Simulation summary

When the band of the twist of CH2 bonded to C and N (mixed with the twist of CH2 bonded to two C; rock of CH2 bonded to C and N; the lower in wavenumber of 2 such; one mode per cell) at the reacting site after the step O-H* + SiMe3(NC4H8) → O-SiMe2(NC4H8)* + CH4 on amorphous SiO$_2$ with 4.1 OH/nm² (cell area 1.5 nm²) is calculated with rev-vdW-DF2 (remark: not checked against measurements; one small patch, and a learned potential made the glass; the product may have lower forms), the infrared intensity (per cell, field normal to the surface) is 2.1 km/mol.